Nb4AlTe8 (niobium aluminum telluride) [F-43m], (111)-plane biaxial strain: +1.5%
functional: r²SCAN
calculated bandgap: 0.00 eV